DFT results

formula  system  method  remark  result
SiGe (F-43m) with P on 6.25% of the Si sites (1.5×10²¹ cm⁻³)  ordered alloy, periodic array of neutral dopants, at the undoped r2SCAN lattice, no spin-orbit coupling  HSE06 on r²SCAN geometries  not checked against measurements; the sampled k-points may miss some valleys  Fermi level above the conduction band edge (undoped host with as many electrons in jellium) 0.376 eV
reaction SiCH2CHCH2* → CH2CHCH2* + Si* on Si-terminated PtSi(011) (axes b < a < c)  -  optB88-vdW//rev-vdW-DF2  not checked against measurements  reaction energy (each species adsorbed separately) 0.23 eV